[MACE-MPA-0 (machine-learned potential)] Mg2TiPb in P4/mmm (remark: without LO-TO splitting): highest-frequency Γ mode without LO–TO splitting = 250 cm^-1
[DFT-PBEsol] Sc6Se5 in C2/m (remark: without LO-TO splitting): highest-frequency Γ mode without LO–TO splitting = 277 cm^-1
[DFT-PBEsol] Sc2InAlN4 in Cm (remark: without LO-TO splitting): highest-frequency Γ mode without LO–TO splitting = 645 cm^-1
[PET-OMat-S (machine-learned potential)] Ta5Cr4Mo in P4/mmm (remark: without LO-TO splitting): highest-frequency Γ mode without LO–TO splitting = 272 cm^-1
[N12] BaCF in C2/m (remark: without LO-TO splitting): highest-frequency Γ mode without LO–TO splitting = 1930 cm^-1
[PET-OMat-S (machine-learned potential)] Lu2S2Te in Immm (remark: without LO-TO splitting): highest-frequency Γ mode without LO–TO splitting = 308 cm^-1
[DFT-PBEsol] Cs2PbF6 in Fm-3m, same cell size and shape as Cs2SnF6 (remark: without LO-TO splitting): highest-frequency Γ mode without LO–TO splitting = 491 cm^-1
[DFT-HSE06] LuCuP2 in P4/nmm (remark: without LO-TO splitting): highest-frequency Γ mode without LO–TO splitting = 312 cm^-1
[DFT-PBEsol] CsK2TlCl4 in P2/m (remark: without LO-TO splitting): highest-frequency Γ mode without LO–TO splitting = 154 cm^-1
[PET-OMat-S (machine-learned potential)] Pb2CaNP in P4/mmm (remark: without LO-TO splitting): highest-frequency Γ mode without LO–TO splitting = 393 cm^-1
[SevenNet-l3i5 (machine-learned potential)] Ta5WRu6 in Immm (remark: without LO-TO splitting): highest-frequency Γ mode without LO–TO splitting = 174 cm^-1
[DFT-PBEsol] LuAgOSe in P4/nmm (remark: without LO-TO splitting): highest-frequency Γ mode without LO–TO splitting = 525 cm^-1
[DFT-r2SCAN] Co5Al4Sn in P4/mmm (remark: without LO-TO splitting): highest-frequency Γ mode without LO–TO splitting = 426 cm^-1
[PET-OMat-S (machine-learned potential)] Ti6PdSe2 in P-62m (remark: without LO-TO splitting): highest-frequency Γ mode without LO–TO splitting = 294 cm^-1
[DFT-PBEsol] Cs2PdF6 in Fm-3m (remark: without LO-TO splitting): highest-frequency Γ mode without LO–TO splitting = 586 cm^-1
[PET-OMat-S (machine-learned potential)] YPd5Ge2 in Immm (remark: without LO-TO splitting): highest-frequency Γ mode without LO–TO splitting = 260 cm^-1